HgBiSb (P3m1), (01-11) face / r²SCAN / surface formation energy: 0.29 J m⁻²
PdAg₆ (R-3m), (11-20) face / GGA-PBEsol / surface formation energy: 1.10 J m⁻²
V₂Mo₂O₁₁ (P2₁/m), (100) face / r2SCAN+U / surface formation energy: 0.17 J m⁻²
InAsTe3 (P21/c), (12-2) surface / r2SCAN+rVV10 / surface formation energy: 0.25 J m⁻²
Ir₂Al₃ (I4/mmm), (110) face / r²SCAN / surface formation energy: 1.05 J m⁻²
Sr₃Ir (Cmcm), (010) face / r2SCAN+rVV10 / surface formation energy: 0.37 J m⁻²
Nb2Si (I4/mcm), (103) surface / r²SCAN / surface formation energy: 2.65 J m⁻²
CuV₂O₆ (P-1), (01-1) face / r²SCAN / surface formation energy: 0.52 J m⁻²
Ba3Zn2Ga (C2/c), (010) surface / r²SCAN / surface formation energy: 0.37 J m⁻²
YbNiBi (F-43m), (100) surface / r2SCAN+rVV10 / surface formation energy: 1.22 J m⁻²
B2 NiZn, (110) face / r2SCAN+rVV10 / surface formation energy: 1.96 J m⁻²
Sc₅As₄Te (Immm), (011) face / DFT-LDA / surface formation energy: 0.96 J m⁻²
Gd3YO6 (R-3), (12-32) surface / r2SCAN+rVV10 / surface formation energy: 1.52 J m⁻²
PbCuO₂ (Imma), (112) face / r²SCAN / surface formation energy: 0.67 J m⁻²
CuZn2AlSe4 (I-4), (100) surface / r²SCAN / surface formation energy: 0.75 J m⁻²
Sc₃AuN (Imma), (130) face / r²SCAN / surface formation energy: 1.72 J m⁻²
Ag₂CdSiSeS₃ (P1), (011) face / r²SCAN (remark: may be polar) / surface formation energy: 0.40 J m⁻²
Ca₃SnSe₄ (Pmmm), (010) face / r2SCAN+rVV10 / surface formation energy: 0.51 J m⁻²
PbSi₃ (P-4m2), (001) face / r2SCAN+rVV10 / surface formation energy: 0.81 J m⁻²
Cr₂B (Fddd), (131) face / r²SCAN / surface formation energy: 3.22 J m⁻²
La₂Cu₂Sn (P4/mbm), (301) face / r²SCAN / surface formation energy: 0.93 J m⁻²
Ce2Y2O7 (Fd-3m), (111) surface / r²SCAN (remark: may be polar) / surface formation energy: 0.86 J m⁻²
WGa₁₅Ge₄Sb₈Te₄ (Cm), (20-1) face / r2SCAN+rVV10 (remark: perhaps lowered by a distortion) / surface formation energy: 0.69 J m⁻²
La₂MoO₆ (I-42m), (116) face / r²SCAN (remark: perhaps lowered by a distortion) / surface formation energy: 0.65 J m⁻²